Simulation summary

With PET-MAD-S 1.6 (machine-learned potential), we obtain for LaAlF6 [Fm-3m] a cell volume per atom of 18 Å^3/atom.

Calculations on WOBr3 (tungsten oxytribromide) [C2/m, #12] (-2% uniaxial strain along [100]) with rVV10 yield a lowest optical phonon frequency at Γ (imaginary shown as negative) of 36.77 1/cm.

Calculations on RbScS2O8 [P-3m1] with LDA (remark: without LO-TO splitting) yield an ω_max(Γ) of 1300 1/cm.

Calculations on RbTlHgS2 [P2/c, #13] with r2SCAN+rVV10 yield a cell volume per atom of 32 Å^3/atom.

Calculations on TiSnS4 [I-4, #82] with PET-OMat-S (machine-learned potential) yield an arithmetic mean of the Voigt and Reuss shear moduli of 6.56 GPa, a Young's modulus (Voigt–Reuss–Hill average) of 16.25 GPa, an elastic stiffness coefficient c11 of 18.00 GPa, an elastic stiffness coefficient c12 of 0.13 GPa, an elastic stiffness coefficient c13 of 11.12 GPa and an elastic stiffness coefficient c33 of 26.29 GPa.

Calculations on CaAgGaTe3 [Cm, #8] with PBEsol (remark: doubtful: the gap is so narrow that the bands may be inverted) yield a me* of 0.12 mₑ.

Calculations on Ag4Cu4BiSb3 [P-43m, #215] with r²SCAN yield a volumetric mass density of 8.775 g/cc, an average nearest-neighbour interatomic distance of 2.663 Å, a unit cell dimension a of 6.201 Å, a mean Sb–neighbor distance (4 nearest neighbors) of 2.663 Å and a mean Bi–neighbor distance (4 nearest neighbors) of 2.753 Å.

With r²SCAN, we obtain for CdCrF6 [R-3, #148] (on the lattice of ZnCrF6) (remark: without LO-TO splitting) an ω_max(Γ) of 645 1/cm.

With PBEsol, we obtain for B3AlP2Sb2 [P3m1, #156] an average DOS within approximately ±0.2 eV of the Fermi level of 0.198 states/eV per atom.

Calculations on Mg6TiO8 [Fm-3m] with mBJ yield a directional harmonic mean hole mass ⟨1/mh*⟩⁻¹ of 2.507 mₑ.

With r²SCAN, we obtain for CoGe2 (cobalt digermanide) [Cmce, #64] (+0.75% biaxial strain in the (001) plane) a lowest optical phonon frequency at Γ (imaginary shown as negative) of 115.2 1/cm.

Calculations on La2Pd4Pt3AuAg2 [Pm, #6] with PET-MAD-S 1.6 (machine-learned potential) yield a transverse sound velocity vt of the polycrystalline aggregate of 1.780 km s⁻¹ and a θD from the mean sound velocity of 223.9 K.